With rev-vdW-DF2, we obtain for Mo(CH2CHCH2)Cp(CO)2 adsorbed on Mo(110) precovered with 9.1 NH per nm² (1.75 nm² cell) (remark: this method missed its lab check on clean surfaces; it may split as it lands; the layer has a lower arrangement that the search missed) a change in adsorption energy relative to the clean surface (positive = weaker binding) of 2.14 eV.